DFT results

r2SCAN predicts that a (310)-oriented surface of beryllium platinum bromide (BePtBr6) (Ibam) has a surface energy of 0.03 J/m2. r2SCAN gives a (112)-oriented surface of copper niobium oxide (Cu3NbO4) (I-42m) (remark: perhaps lowered by a distortion) a surface energy of 0.32 J/m2. r2SCAN gives a (0001)-oriented surface of vanadium molybdenum rhenium nitride (V3Mo2Re4N8) (P-6m2) a surface energy of 1.61 J/m2. r2SCAN predicts that a (132)-oriented surface of calcium copper gold germanide (Ca3CuAu6Ge4) (Imm2) has a surface energy of 0.83 J/m2. r2SCAN predicts that a (061)-oriented surface of strontium ruthenium silicide (SrRuSi2) (Cmcm) has a surface energy of 1.08 J/m2. r2SCAN gives a (111)-oriented surface of Ti-Ru-Os compound Ti2RuOs (Fm-3m) a surface energy of 3.18 J/m2. r2SCAN predicts that the (112) surface of Y2TeO6 (P212121) has a surface energy of 1.22 J/m2. r2SCAN predicts that a (10-11)-oriented surface of Nd-Cu-Ga compound Nd2CuGa3 (P6/mmm) has a surface energy of 1.18 J/m2.